## Ta₆CN₂ (P312, #149)
HSE06 hybrid DFT results
bulk elastic modulus: 305 GPa

## CsRbOsO2F4 (Cm)
DFT (PBEsol) results
bulk elastic modulus: 22 GPa

## MgLaSn2 (P4/mmm)
optPBE-vdW results
bulk elastic modulus: 50 GPa

## Zr₂CrZn₃ (R-3m, #166)
DFT (PBEsol) results
bulk elastic modulus: 112 GPa

## Sn2PbSi (C2)
r2SCAN meta-GGA results
bulk elastic modulus: 46 GPa

## Cd₃ZnS₂Te₂ (P3m1, #156)
Stillinger-Weber (force field) results
bulk elastic modulus: 54 GPa

## NbMoVCrC2 (P4mm)
MACE-MPA-0 (machine-learned potential) results
bulk elastic modulus: 278 GPa

## VWRhPt (Pmmm, #47)
GAM results
bulk elastic modulus: 253 GPa

## Sr2YScNi4Zn2 (C222)
PET-OMat-S (machine-learned potential) results
bulk elastic modulus: 63 GPa

## Ir₂CuZn₅ (I4/mmm, #139)
MACE-MPA-0 (machine-learned potential) results
bulk elastic modulus: 159 GPa

## Cu₂InScSe₃S (P1, #1)
SevenNet-0 (machine-learned potential) results
bulk elastic modulus: 52 GPa

## Mo₃Cr (Pm-3n, #223)
DFT (PBEsol) results
bulk elastic modulus: 275 GPa

## Cs₄ZnSb₂ (R-3m, #166)
PET-OMAD-S (machine-learned potential) results
bulk elastic modulus: 12 GPa

## CrFe₂Ir₉ (P-3m1, #164)
DFT (PBEsol) results
bulk elastic modulus: 258 GPa

## CuPdAs (P4/nmm)
PET-MAD-S 1.6 (machine-learned potential) results
remark: doubtful: the cell is unstable against strain in DFT
bulk elastic modulus: 130 GPa

## MgZnBe2Se4 (I-4)
DFT-LDA results
bulk elastic modulus: 71 GPa

## TaPt₂SeS₄Te (Cm, #8)
rVV10 results
bulk elastic modulus: 45 GPa

## CdZn2STeSe (C2)
PET-OMAD-S (machine-learned potential) results
bulk elastic modulus: 56 GPa

## YZn₅Sb (P4/mmm, #123)
SevenNet-0 (machine-learned potential) results
bulk elastic modulus: 55 GPa

## IrPdGe₄ (P4/mmm, #123)
MACE-MPA-0 (machine-learned potential) results
bulk elastic modulus: 115 GPa

## Zr₂VRh (P4/mmm, #123)
PET-OMat-S (machine-learned potential) results
bulk elastic modulus: 114 GPa

## Rb4Ta3NbO12 (Im-3m)
SevenNet-0 (machine-learned potential) results
bulk elastic modulus: 182 GPa

## Sr₄P₂ClBr (P2/m, #10)
DFT (PBEsol) results
bulk elastic modulus: 33 GPa

## ZnSiN₂ (R-3m, #166)
PET-OMat-S+D3(BJ) (machine-learned potential) results
bulk elastic modulus: 258 GPa

## MgCaAuAg (F-43m, #216)
HISS results
bulk elastic modulus: 54 GPa

## C₃Ge₂Si (Imm2, #44)
GFN1-xTB (tight binding) results
bulk elastic modulus: 169 GPa

## K₂AuSb (Cmcm, #63)
DFT (PBEsol) results
bulk elastic modulus: 19 GPa

## La3Y2LuSb3P3 (Cm)
MACE-MPA-0 (machine-learned potential) results
bulk elastic modulus: 65 GPa

## Al4NAs2P (R3m)
DFT (PBEsol) results
bulk elastic modulus: 87 GPa

## TaCuSi2 (P4/nmm)
DFT (PBEsol) results
bulk elastic modulus: 184 GPa

## CdGaBiTe (R3m)
PET-OMAD-S (machine-learned potential) results
bulk elastic modulus: 40 GPa

## Nb₈NiRu₃ (C2/m, #12)
DFT (PBEsol) results
remark: doubtful: it relaxed to a cell whose proportions differ from the given one's by over 8%
bulk elastic modulus: 222 GPa